Computed values

Formula	Symmetry	System	Functional	Remark	top zone-centre optical mode [cm^-1]
InB4N5	No. 44	at 1.5 gigapascals	r²SCAN	without LO-TO splitting	1136